With HSE06 ΔSCF on r2SCAN geometries, we obtain for the nearest metal to an H on metal at interstitial H (charge -1) in amorphous In-Ga-Zn oxide (In:Ga:Zn = 4:1:1) (remark: not checked against measurements; a learned potential made the glass; some sites aren't minima in HSE06; some sites include a lasting rearrangement of the glass; most sites probably have a lower form) a scatter (1σ) of the core-level In 3d binding-energy shift (over 15 sites where that is In) of 0.19 eV. Calculations on a metal with a share of the trapped electrons at interstitial H (charge -1; with two electrons trapped on metals) in amorphous InGaZnO_x (In/Ga/Zn molar ratio 3/1/2) with LAK ΔSCF on r2SCAN geometries (remark: not checked against measurements; a learned potential made the glass; most sites may ionize in a larger cell; some sites aren't minima in HSE06; most sites include a lasting rearrangement of the glass; most sites are probably less stable than at charge +1) yield a scatter (1σ) of the core-level In 3d binding-energy shift (over 34 sites where that is In) of 0.31 eV.